Calculated properties

F/NH-terminated a-Si3N4 (4.3 F/nm², 4.3 NH/nm²), etch step ClF3(g) → ClF2 (on a further N) + F (on the site's own Si), with none of the surface's bonds parted (the first reaction of ClF3 near the Si-N back bond of (*N)SiF3; once the site has reacted with 2 HF), at a site with one Si that starts bonded to F at 1.57, F at 1.58, F at 1.58 and N at 1.67 Å, 1.16 nm² cell / r2SCAN+rVV10 (remark: its edge-sharing tetrahedra may be unusually reactive; one patch of a glass that a learned potential made; one site of one small amorphous model; the product is barely a minimum; the surface is metastable, as it has a lower form) / calculated HOMO–LUMO gap of the thin slab with the reaction products adsorbed, including surface states 1.99 eV
dimerized Si0.5Ge0.5(100)-(2×1) with all dimer atoms singly capped by hydrogen, etch step (*GeH)(*Si)2Si(OH) + H2O(g) → (*GeH)(*Si)Si(OH)2 + *SiH (H2O breaking the Si-Si back bond), at the Si that starts bonded to O at 1.66, Si at 2.35, Si at 2.36 and Ge at 2.47 Å, whose 2.36 Å bond breaks, 1.22 nm² cell / HSE06-D3(BJ)//r2SCAN+rVV10 (remark: its k-points omit Γ, so the gap may be too wide; one random arrangement of the alloy) / calculated pre-reaction bandgap of the thin slab with surface states 2.01 eV / vacuum-referenced highest occupied eigenvalue of the slab prior to the step -5.20 eV / slab conduction band minimum (CBM) including surface states, relative to vacuum, before reaction -3.19 eV / calculated HOMO–LUMO gap of the thin slab at the transition state, including surface states 1.86 eV / calculated HOMO–LUMO gap of the thin slab with the reaction products adsorbed, including surface states 2.14 eV
Si(100)-(2×1), with one H on each dimer atom, reaction Si-H* + InCp → Si-In* + CpH (ligand exchange on a hydrogen-ended surface), 1.18 nm² cell / HSE06-D3(BJ)//r2SCAN+rVV10 (remark: its k-points omit Γ, so the gap may be too wide) / calculated pre-reaction bandgap of the thin slab with surface states included 2.12 eV / position of the slab's highest filled level on the vacuum scale prior to the reaction step -5.50 eV / lowest unoccupied orbital energy of the unreacted slab on the vacuum scale -3.38 eV / calculated HOMO–LUMO gap of the thin slab at the TS (including surface states) 1.56 eV / calculated E_gap (thin slab, incl. surface states, after reaction, any gas product removed) 1.84 eV / energy of the slab's highest occupied state with respect to vacuum after reaction and desorption of any gaseous byproduct -4.94 eV
Ge(110), with one H on each top Ge atom, etch step (*Ge)(*GeH)Ge(OH)2 + H2O(g) + H2O(g) → (*Ge)Ge(OH)3 + *GeH2 + H2O(g) (H2O breaking the Ge-Ge chain bond, with a second H2O as the proton's relay; once the site has reacted with 1 H2O), 1.36 nm² cell / HSE06-D3(BJ)//r2SCAN+rVV10 (remark: its k-points omit Γ, so the gap may be too wide) / calculated pre-reaction bandgap of the thin slab with surface states 2.38 eV / vacuum-referenced highest occupied eigenvalue of the slab prior to the step -5.19 eV / slab conduction band minimum (CBM) including surface states, relative to vacuum, before reaction -2.80 eV / calculated gap between the highest occupied and lowest unoccupied levels of the thin slab, surface states included, after the step and loss of any gaseous product 1.94 eV / E_HOMO − E_vac of the slab (after the step, any gaseous product desorbed) -5.21 eV / slab LUMO energy vs. vacuum after reaction, with any gas-phase product removed -3.27 eV
bare GaAs(110), etch step F2(g) → F (on 1 As) + F (on 1 Ga) (F2 breaking its F-F bond), 1.35 nm² cell / HSE06-D3(BJ)//r2SCAN+rVV10 (remark: its k-points omit Γ, so the gap may be too wide) / calculated pre-reaction bandgap of the thin slab with surface states 2.03 eV / vacuum-referenced highest occupied eigenvalue of the slab prior to the step -5.70 eV / slab conduction band minimum (CBM) including surface states, relative to vacuum, before reaction -3.67 eV / calculated HOMO–LUMO gap of the thin slab with the reaction products adsorbed, including surface states 2.06 eV
amorphous SiO2 with a surface OH density of 4.1 nm⁻², reaction O-H* + O-Ti(OEt)3* → (O)2Ti(OEt)2* + EtOH (later ligand exchange; following O-H* + Ti(OEt)4 → O-Ti(OEt)3* + EtOH; the grafted Ti is bonded to one O of the surface), 1.45 nm² cell / HSE06-D3(BJ)//r2SCAN+rVV10 (remark: may be largely strain; one patch of a glass that a learned potential made) / calculated E_gap (thin slab, incl. surface states, after reaction, any gas product removed) 5.66 eV / energy of the slab's highest occupied state with respect to vacuum after reaction and desorption of any gaseous byproduct -8.09 eV / energy of the slab's lowest unoccupied state relative to the vacuum level after reaction and removal of any gas-phase product -2.43 eV